First-principles data

zinc-blende AlAs (F-43m), Ge on Al's site by hybrid DFT (HSE06) => nearest-neighbour Ge–As distance, charge state +1 2.46 Å, Ge displacement from the ideal lattice site, charge state +1 0.02 Å
As2Se3 (C2/m), Ge at the Se position (Ge_Se), Wyckoff position 4i, 3-fold coordinated by As, average bond length 2.64 Å by DD-RSH-CAM => nearest-neighbour Ge–As distance, charge state 0 2.52 Å, Ge displacement from the ideal lattice site, charge state 0 0.69 Å, nearest-neighbour Ge–As distance, charge state -2 2.53 Å, Ge displacement from the ideal lattice site, charge state -2 0.18 Å
CuAu-ordered GaAlAs2 (P-4m2), Ge on Ga's site, an ordered alloy by DFT (r2SCAN) (remark: this charge state isn't settled) => nearest-neighbour Ge–As distance, charge state 0 2.53 Å, Ge displacement from the ideal lattice site, charge state 0 0.05 Å